Computed values

Within HSE06, Cu4Hg2Sn2Te7I (P1) (close pair) is found to have a calculated electronic gap between occupied and empty levels of 0.066 eV.

Within LDA, the neutral Vac_Si defect in cubic SrCaSi (F-43m) (24-site supercell) is found to have a calculated electronic gap between occupied and empty levels of 0.000 eV.

The neutral Cd_i defect in orthorhombic BaCaCdSb2 (Cmc2_1) (30-site supercell) was studied in LDA, where its calculated electronic gap between occupied and empty levels equals 0.117 eV.

The Al_Ag defect in 3R-silver indium oxide (1 out of 16) was studied in OFR2 (remark: doubtful), where its calculated electronic gap between occupied and empty levels equals 0.018 eV.